DFT results

Calculations on an O vacancy (charge +1; the missing O was bonded to 2 In and 1 Zn; nearest metals In at 2.1 Å, Zn at 2.5 Å, In at 2.5 Å, Ga at 3.1 Å and Ga at 3.6 Å) in amorphous InGaZnO4 with a low mass density of 4.75 g cm⁻³ with DFT-HSE06 (remark: not checked against measurements; a learned potential made the glass) yield an energy relative to the average of the two neighboring charge states (positive if this form is never stable) of 0.46 eV.